First-principles data

At the r2SCAN level, Ag4 Ba2 Ga1 Zn3 (space group P-4m2) shows an interband ε2 at 3 eV of 4.2 and an interband ε2 at 5 eV of 3.9.

According to r2SCAN, In4 Pt1 Rh1 Sc2 (space group Amm2) has an interband ε2 at 3 eV of 14 and an interband ε2 at 5 eV of 7.9.

According to r2SCAN, Al4 Hf3 Ti2 (space group C2/m) has an interband ε2 at 3 eV of 17 and an interband ε2 at 5 eV of 8.7.

At the r2SCAN level, Mg1 Ni4 Zn8 (space group I4/mmm) shows an interband ε2 at 3 eV of 19 and an interband ε2 at 5 eV of 5.3.